Simulation summary

At the HISS level, an O vacancy near the interface of monoclinic ZrO2(001) on amorphous SiO2 (0.6 Å into the amorphous SiO2 from interface 2, at a site bonded to 1 Si + 1 Zr, Fermi level at the VBM of monoclinic ZrO2, against O2 molecules) (remark: one site in one model; not converged with the cell's size; not checked against measurements) shows a formation energy (charge +2) of -2.78 eV. According to HSE06 ΔSCF on r2SCAN geometries, an In atom (neighbours O at 2.11, 2.14, 2.14, 2.14 and 2.34 Å; nearest metal Ga at 3.12 Å) in amorphous In-Ga-Zn oxide (In:Ga:Zn = 1:2:1) (defect-free, quenched sample 6) (remark: not checked against measurements; a learned potential made the glass) has a core-level In 3d binding-energy shift (relative to its element's mean in the defect-free film) of 0.22 eV. At the harmonic transition-state theory on optB88-vdW//rev-vdW-DF2 level, the reaction CHCN* → CH* + CN* on Al-terminated NiAl(100) (remark: the same calculation in rev-vdW-DF2 missed its lab check on barriers) shows a log10 of the forward rate constant in s⁻¹ (200 °C) of -4.5, a log10 of the forward rate constant in s⁻¹ (300 °C) of -1.4, a log10 of the forward rate constant in s⁻¹ (400 °C) of 0.8 and a log10 of the backward rate constant in s⁻¹ (300 °C, per site at unit coverages) of -1.0. According to r2SCAN, an O atom (bonded to 1 In and 2 Ga at 1.82 to 2.18 Å) in a-InGaZnO (In:Ga:Zn = 2:3:1) (no defects, quench #6) (remark: such values missed their lab check; a learned potential made the glass) has a quadrupole coupling C_Q of ¹⁷O of 3.74 MHz and a field-gradient asymmetry η of 0.42. According to RPBE//rev-vdW-DF2, the reaction CH3CH2I* → CH2CH2I* + H* on Ru(0001) precovered with 1.9 (Cp) per nm² (1.59 nm² cell) (remark: the saddle is mainly another motion than the bond's breaking; a reactant or product has no intact minimum; the clean surface's cell may differ in width; the clean surface's value is doubtful; further bonds break past the saddle) has an energy of the transition state less that on the clean surface, both relative to the gas of 0.41 eV. At the PBEsol ΔSCF on r2SCAN+rVV10 geometries level, an F atom (bonded to Mo, and to Ti of the surface; F-Mo 2.06 Å, F-surface Ti 2.07 Å) of intact adsorbed MoF6 on hydroxylated anatase TiO2(001) surface (4.7 terminal OH/nm²) (adsorption density 0.78 nm⁻²) (remark: its lab check passed, but had no case like this; the real surface's full reconstruction is left out; at best metastable, as a reacted form is lower) shows a core-level F 1s binding energy (from the vacuum level of the adsorbate-free surface, calibrated to one measured line) of 690.50 eV. At the PBEsol level, the band of the bend of OH bonded to Ga and In (the higher in wavenumber of 2 such; one mode per cell) at the reacting site after the step O-AlCl2* + H2O → O-AlCl(OH)* + HCl (earlier: AlCl3 monomer binds at O-H and loses Cl as HCl) on amorphous InGaZnO4 with 6.9 OH per nm² (1.2 nm² cell) (remark: not checked against measurements; one small patch, and a learned potential made the glass; the product may have lower forms) shows an infrared intensity (per cell, field normal to the surface) of 4.5 km/mol. According to HSE06 on r2SCAN+rVV10 geometries, a 6-layer stack of BN in Ab Bc Ca Bc Ca Bc stacking (sites lettered from the bottom, anions in capitals) (remark: not checked against measurements) has a calculated band gap of 5.51 eV. According to ωB97M-V//r2SCAN+rVV10, the etch step (*C)2CH2 + H(g) → (*C)CH3 + *C• (H• breaking the C-C back bond; once the site has reacted with 1 H2) on diamond(111), with one H on each top C atom (0.88 nm² cell) (remark: r2SCAN+rVV10 missed its lab check on barriers; its electronic state is in doubt; semilocal DFT tends to lower or remove radicals' barriers) has a reverse barrier of 2.43 eV. At the harmonic transition-state theory on RPBE//rev-vdW-DF2 level, the Langmuir–Hinshelwood step cyclo[C(CH2)CHCHCHCH](a) + O(a) → cyclo[C(CH)CHCHCHCH](a) + OH(a) over Ir(100) shows a log10 of the forward rate constant in s⁻¹ (200 °C, per site at unit coverages) of -0.1, a log10 of the forward rate constant in s⁻¹ (300 °C, per site at unit coverages) of 2.1, a log10 of the forward rate constant in s⁻¹ (400 °C, per site at unit coverages) of 3.7 and a log10 of the backward rate constant in s⁻¹ (300 °C, per site at unit coverages) of 3.5. According to HSE06 ΔSCF, an O atom (bonded to 3 Si at 1.76 to 1.86 Å; 3.6 Å from the defect's centre; 3.5 Å into the amorphous SiO2 from the interface) at an O vacancy (charge +2; 2.0 Å into the amorphous SiO2 from the interface) in a stack of 4H-SiC(11-20) with an overlayer of SiO2 (remark: atoms' shifts narrowly missed their lab check; one small model of the interface; atoms move off their sites) has a core-level O 1s binding-energy shift (relative to the same atom without the defect) of 2.97 eV. According to r2SCAN, a sodium substitutional on cadmium next to hydrogen at an interstitial site in CdTe (charge 0, C3v symmetry, local vibrational mode: the highest of 4, mainly a stretch of Te-H) has a harmonic wavenumber of 2083 cm-1, a harmonic wavenumber (64-site cell, one k-point) of 2088 cm-1 and a harmonic wavenumber (D in place of the defect's H) of 1479 cm-1. According to LAK on r2SCAN geometries, a Ga atom (bonded to 5 O; 2.53 Å from the defect) at interstitial H (charge +1; as a hydroxyl; nearest metals Ga at 2.4 Å, Ga at 2.5 Å, Ga at 2.9 Å, Ga at 3.0 Å and Ga at 3.0 Å) in amorphous ternary oxide containing gallium and zinc in a mole ratio of 5 to 1 (remark: such values missed their lab check; a learned potential made the glass) has a quadrupole coupling C_Q of ⁷¹Ga of -12.8 MHz. According to r2SCAN+rVV10, a 4-atom bismuth cluster on oxygen-covered Mo(110) (1/2 monolayer, three-fold hollows, 2×1) (no reaction with the surface) (remark: this method missed its lab check; a larger cell may hold a lower, longer shape; the flat form isn't level) has an energy of the heaped or upright form less the flat-lying form of 0.93 eV. At the PBEsol level, the band of the Ge-S stretch of SH bonded to Ge (4 modes per cell) on Ge(100)-(2×1), with one SH and one H on each dimer, and every SH on the same side of the row (1.3 nm² cell) shows a harmonic wavenumber (intensity-weighted mean) of 375 cm-1. At the PW6B95-D3(BJ)//ωB97X-D3(BJ) level, the gas-phase abstraction reaction between Cu(Me-amd) and oxygen atoms producing Cu(CH3NC(CH3)NCH2) plus OH (Me-amd: N,N'-dimethylacetamidinate) (remark: the same calculation in ωB97M-V missed its lab check on activation energies; the saddle lies below the separated products) shows an activation enthalpy at 298 K (from separated reactants, triplet path) of -173.5 kJ/mol. At the r2SCAN level, a nitrogen substitutional on oxygen next to a zirconium substitutional on silicon in low quartz (SiO2) (net charge +1 e) shows a Bader charge of O (one atom 1.6 Å from the defect's centre) of -0.98 e, a Bader charge of O (one atom 2.1 Å from the defect's centre) of -1.40 e, a Bader charge of O (one atom 2.2 Å from the defect's centre) of -1.42 e, a Bader charge of Si (one atom 2.5 Å from the defect's centre) of 3.17 e, a Bader charge of O (one atom 2.7 Å from the defect's centre) of -1.61 e and a Bader charge of Si (one atom 3.2 Å from the defect's centre) of 3.22 e. At the HSE06 on r2SCAN+rVV10 geometries level, HfO2:(La,Ta) in the polar Pca2₁ phase, on 6.25% and 6.25% of cation sites respectively (in-plane cell vectors of the polar phase's (001) plane scaled by 0% biaxial strain, own orientation of lowest energy, one special quasi-random Hf28La2Ta2O64 cell) (remark: not checked against measurements) shows a highest filled level relative to the polar Pca21 film's (aligned at the anions) of 0.00 eV and a lowest empty level relative to the polar Pca21 film's (aligned at the anions) of 0.00 eV. According to optB88-vdW//rev-vdW-DF2, SiHCl3* → SiCl3* + H* on CoSi(100) (Co/Si-terminated) with 0.6 nm⁻² of preadsorbed 1,4-diisopropyl-1,4-diazabutadiene (1.56 nm² cell, iPr-dad: 1,4-diisopropyl-1,4-diazabutadiene) (remark: the same calculation in rev-vdW-DF2 missed its lab check on clean surfaces' barriers; the clean surface's value is doubtful; the clean surface's cell may differ in width) has an energy of the transition state less that on the clean surface, both relative to the gas of -0.50 eV. At the r2SCAN ΔSCF on r2SCAN+rVV10 geometries level, a C atom (bonded to H and 2 C, and to W of the surface; C-C 1.49 to 1.50 Å, C-surface W 2.36 Å) of intact adsorbed RuCp2 on clean W(110) (adsorption density 0.88 nm⁻²) (remark: not checked against measurements; partly dissociated, with a bond stretched by over 18%) shows a core-level C 1s binding-energy shift (relative to C bonded to H, 2 C and Ru in gaseous RuCp2, after adding the adsorbate-free surface's work function) of -0.90 eV, an initial-state part of the C 1s shift (relative to C bonded to H, 2 C and Ru in gaseous RuCp2, after adding the adsorbate-free surface's work function) of 1.78 eV and a final-state (screening) part of the C 1s shift (relative to C bonded to H, 2 C and Ru in gaseous RuCp2, after adding the adsorbate-free surface's work function) of -2.68 eV. According to G0W0@ωB97X-D3(BJ)//ωB97X-D3(BJ), gaseous IrF(CO)2 (name: dicarbonylfluoroiridium) (remark: not checked against measurements) has a binding energy of occupied level 1 (counted from the highest, with levels of like energy grouped) of 9.6 eV, a binding energy of occupied level 2 (counted from the highest, with levels of like energy grouped) of 10.5 eV, a binding energy of occupied level 3 (counted from the highest, with levels of like energy grouped) of 10.8 eV, a binding energy of occupied level 4 (counted from the highest, with levels of like energy grouped) of 11.3 eV, a binding energy of occupied level 5 (counted from the highest, with levels of like energy grouped) of 14.0 eV and a binding energy of occupied level 6 (counted from the highest, with levels of like energy grouped) of 14.4 eV. According to PBE0-D3(BJ)/SMD//B3LYP-D4, hydrolytic Si–N scission by the acid H3O⁺(aq) in a Si(NH2)3-NH2 cluster representing silicon nitride (associative path, 1 extra explicit water, 1 M etchant) (remark: this method missed its lab check; with so few waters the separated reactants lie too high, so the etchant seems too reactive) has a Gibbs energy of the product complex relative to the separated reactants (25 °C) of -160.9 kJ/mol. At the rev-vdW-DF2 level, the band of the rock of CH3 bonded to Si (the highest in wavenumber of 3 such; 2 modes per cell) at the reacting site after the step SiMe3(NMe2) → SiMe3* + NMe2* on MgO(100), clean surface (simulation cell of 1.4 nm²) (remark: such values missed their lab check in r2SCAN+rVV10; the product may have lower forms) shows a harmonic wavenumber (intensity-weighted mean) of 827 cm-1. According to PBEsol on HSE06 geometries, a fluorine substitutional on nitrogen next to a manganese substitutional on gallium in GaN (charge -1, spin 5/2, about C1 symmetry, nucleus: Mn with 3 N at 2.04 to 2.09 Å and 1 F at 2.09 Å, part of the defect and with the most spin) (remark: not checked against measurements) has a quadrupole coupling eQVzz/h of ⁵⁵Mn of 58.5 MHz.